Calculated properties

Crystal & Symmetry & Theory & Elastic shear modulus [GPa] & Modulus of elasticity in tension [GPa] \\
\hline
Y4Si9 & P1 & r2SCAN+rVV10 & 55 & 135 \\